{"formula": "oxygen-deficient ferroelectric o-phase HfO₂ (Pca2_1), uncompensated, O-site vacancy fraction 3.12%", "case": "(111)-oriented film under +2% in-plane biaxial strain, Hf₃₂O₆₂ cell, homogeneous polarization reversal in which the polar layers become spacers and the spacers become polar", "xc": "DFT-PBEsol", "remark": "the same calculation in r2SCAN+rVV10 missed its lab check; another path to the same state is lower; real films switch at far lower fields", "intrinsic E_c from the steepest slope of the path (forward) [MV/cm]": 15.8, "E_c,int from the path's maximum slope, backward direction [MV/cm]": 12.8}
{"formula": "indium-doped wurtzite ZnO (8.33% of the cation sites) with 4.17% compensating cation vacancies", "case": "stress-free, single Zn₄₂In₄O₄₈ special quasirandom structure, collective polarization reversal through the hexagonal-BN-like intermediate", "xc": "r2SCAN+rVV10", "remark": "this method missed its lab check; real films switch at far lower fields", "intrinsic E_c from the steepest slope of the path (forward) [MV/cm]": 11.6, "E_c,int from the path's maximum slope, backward direction [MV/cm]": 11.8}